Calculated properties

crystal & symmetry & functional & result \\
\hline
La4SbP2Se & P2/m & r²SCAN+rVV10 & occupation n_5d per La atom 2.0; occupation n_4f per La atom 0.2; La 4f-band center vs. E$_{F}$ (occupied states) -2.11 eV; occupation n_5s per Sb atom 1.5; Sb 5s-band center vs. E$_{F}$ (occupied states) -8.91 eV; occupation n_5p per Sb atom 3.7 \\
KNpO$_{2}$(NO$_{3}$)$_{3}$ & C2/c & r²SCAN+U & occupation n_3p per K atom 6.0; normalized first moment of the occupied K 3p projected density of states about the VBM -11.01 eV; occupation n_6d per Np atom 1.6; normalized first moment of the occupied Np 6d projected density of states about the VBM -3.82 eV; occupation n_5f per Np atom 3.7; normalized first moment of the occupied Np 5f projected density of states about the VBM -1.51 eV \\
Ba$_{2}$Zn$_{7}$In & P-4m2 & r2SCAN meta-GGA & occupation n_5p per Ba atom 6.0; Ba 5p-band center vs. E$_{F}$ (occupied states) -13.55 eV; occupation n_3d per Zn atom 10; Zn 3d-band center vs. E$_{F}$ (occupied states) -7.31 eV; occupation n_5s per In atom 1.7; In 5s-band center vs. E$_{F}$ (occupied states) -5.38 eV \\
Mg$_{4}$CuIn$_{3}$ & P4/mmm & r2SCAN meta-GGA & occupation n_3d per Cu atom 9.9; Cu 3d-band center vs. E$_{F}$ (occupied states) -3.26 eV; occupation n_5s per In atom 1.4; In 5s-band center vs. E$_{F}$ (occupied states) -5.48 eV; occupation n_5p per In atom 2.8; In 5p-band center vs. E$_{F}$ (occupied states) -3.07 eV \\
CsTlSiSe3 & P-1 & r²SCAN+rVV10 & occupation n_5p per Cs atom 6.0; normalized first moment of the occupied Cs 5p projected density of states about the VBM -7.91 eV; occupation n_6s per Tl atom 1.9; normalized first moment of the occupied Tl 6s projected density of states about the VBM -4.06 eV; occupation n_6p per Tl atom 1.0; occupation n_3p per Si atom 2.3 \\
C18H15NO5 & Cc & r²SCAN+rVV10 & occupation n_2p per N atom 3.7; normalized first moment of the occupied N 2p projected density of states about the VBM -5.24 eV \\
Sc$_{3}$PdGa$_{3}$Ge$_{2}$ & P-62m & r2SCAN meta-GGA & occupation n_4p per Ga atom 2.3; Ga 4p-band center vs. E$_{F}$ (occupied states) -4.11 eV; occupation n_4s per Ge atom 1.3; Ge 4s-band center vs. E$_{F}$ (occupied states) -9.51 eV; occupation n_4p per Ge atom 3.1; Ge 4p-band center vs. E$_{F}$ (occupied states) -3.65 eV \\
CaIrP & P2$_{1}$3 & r2SCAN meta-GGA & occupation n_5d per Ir atom 8.3; Ir 5d-band center vs. E$_{F}$ (occupied states) -2.97 eV; occupation n_3p per P atom 3.9; P 3p-band center vs. E$_{F}$ (occupied states) -4.44 eV \\
LaGaAl$_{3}$ & I4mm & r2SCAN meta-GGA & occupation n_4p per Ga atom 2.3; Ga 4p-band center vs. E$_{F}$ (occupied states) -3.30 eV; occupation n_3p per Al atom 2.0; Al 3p-band center vs. E$_{F}$ (occupied states) -3.64 eV \\
KAg2GeF8 & P-1 & r2SCAN meta-GGA & occupation n_3p per K atom 6.0; normalized first moment of the occupied K 3p projected density of states about the VBM -10.86 eV; occupation n_4d per Ag atom 9.6; normalized first moment of the occupied Ag 4d projected density of states about the VBM -1.66 eV; occupation n_4s per Ge atom 0.5; normalized first moment of the occupied Ge 4s projected density of states about the VBM -8.70 eV \\
chromium sesquisulfide & P2$_{1}$/m & r2SCAN meta-GGA & occupation n_3d per Cr atom 4.7; normalized first moment of the occupied Cr 3d projected density of states about the VBM -2.31 eV; occupation n_3p per S atom 4.6; normalized first moment of the occupied S 3p projected density of states about the VBM -3.17 eV \\
Eu$_{2}$MnSi$_{2}$O$_{7}$ & P-42$_{1}$m & r²SCAN+U & occupation n_3p per Si atom 0.8; normalized first moment of the occupied Si 3p projected density of states about the VBM -8.12 eV; occupation n_2p per O atom 4.9; normalized first moment of the occupied O 2p projected density of states about the VBM -6.65 eV \\
Bi2ZnS4 & Fd-3m & r²SCAN+rVV10 & occupation n_6s per Bi atom 2.0; normalized first moment of the occupied Bi 6s projected density of states about the VBM -9.80 eV; occupation n_6p per Bi atom 2.1; occupation n_3d per Zn atom 10; normalized first moment of the occupied Zn 3d projected density of states about the VBM -6.51 eV; occupation n_3p per S atom 4.8 \\
MgIn$_{2}$Sn$_{3}$ & Cmmm & r2SCAN meta-GGA & occupation n_5p per Sn atom 2.7; Sn 5p-band center vs. E$_{F}$ (occupied states) -2.85 eV \\
Li$_{2}$Ni(PO$_{4}$)F & Pnma & r²SCAN+U & occupation n_3d per Ni atom 8.2; normalized first moment of the occupied Ni 3d projected density of states about the VBM -2.41 eV; occupation n_3p per P atom 1.1; normalized first moment of the occupied P 3p projected density of states about the VBM -5.48 eV; occupation n_2p per O atom 5.1; normalized first moment of the occupied O 2p projected density of states about the VBM -3.23 eV \\
Ba$_{2}$La$_{2}$NiTe$_{2}$O$_{12}$ & R-3 & r²SCAN+U & occupation n_2p per O atom 5.0; normalized first moment of the occupied O 2p projected density of states about the VBM -1.86 eV \\